Calculated properties

- sphalerite-structure GaN:(Ca,Ta) with 8.33 at.% Ca and 4.17 at.% Ta relative to all cations, stress-free, one quasi-random Ga42Ca4Ta2N48 cell: r2SCAN+rVV10 effective coordination number of Ga 3.9, mean bond distance of Ga to its bonded neighbours 1.951 Å, effective coordination number of Ta 4.0, mean bond distance of Ta to its bonded neighbours 1.948 Å, effective coordination number of Ca 4.0, mean bond distance of Ca to its bonded neighbours 2.242 Å